CuSe2 (Pa-3)
functional: r2SCAN meta-GGA
wavelength (dip in reflectance): 700 nm
reflectance (dip in reflectance): 16 %

BaPd2Zn (R-3m)
functional: r2SCAN meta-GGA
wavelength (dip in reflectance): 450 nm
reflectance (dip in reflectance): 40 %

Y3IrSi3 (C2/m)
functional: r2SCAN meta-GGA
wavelength (dip in reflectance): 630 nm
reflectance (dip in reflectance): 39 %

orthorhombic ScAg2Zn10 (No. 69)
functional: r2SCAN meta-GGA
wavelength (dip in reflectance): 580 nm
reflectance (dip in reflectance): 56 %

tetragonal SrBi2Cu2O4Te2 (No. 139)
functional: r²SCAN+rVV10
wavelength (dip in reflectance): 610 nm
reflectance (dip in reflectance): 8 %

tetragonal MnCo2Zn (No. 123)
functional: r2SCAN meta-GGA
wavelength (dip in reflectance): 720 nm
reflectance (dip in reflectance): 51 %

rhombohedral Ni2PdSi4 (No. 166)
functional: r2SCAN meta-GGA
wavelength (dip in reflectance): 500 nm
reflectance (dip in reflectance): 44 %

hexagonal YScB4 (No. 191)
functional: r2SCAN meta-GGA
wavelength (dip in reflectance): 540 nm
reflectance (dip in reflectance): 33 %

hexagonal HfNb2B6 (No. 191)
functional: r2SCAN meta-GGA
wavelength (dip in reflectance): 410 nm
reflectance (dip in reflectance): 38 %

hexagonal Sr2Mg6Ga3 (No. 189)
functional: r2SCAN meta-GGA
wavelength (dip in reflectance): 520 nm
reflectance (dip in reflectance): 48 %

LaNi2P2 (I4/mmm)
functional: r2SCAN meta-GGA
wavelength (dip in reflectance): 530 nm
reflectance (dip in reflectance): 37 %

orthorhombic VIrB3 (No. 63)
functional: r2SCAN meta-GGA
wavelength (dip in reflectance): 500 nm
reflectance (dip in reflectance): 49 %